First-principles data

ordered CuIn$_{0.5}$Ga$_{0.5}$Se$_{0.5}$S$_{1.5}$ (space group P1, No. 1) (temperature: 600, bands: hse06, doping: 19) was studied in r²SCAN's bands fitted to HSE06's (with spin-orbit coupling), where its band gap of the bands used, in HSE06 with spin-orbit coupling, negative for an overlap equals 1.50 eV. ordered Ge$_{0.125}$Si$_{0.875}$ (space group P$\bar{4}$3m, No. 215) (temperature: 600, bands: hse06, doping: 19) was studied in r²SCAN's bands fitted to HSE06's (with spin-orbit coupling), where its band gap of the bands used, in HSE06 with spin-orbit coupling, negative for an overlap equals 0.93 eV.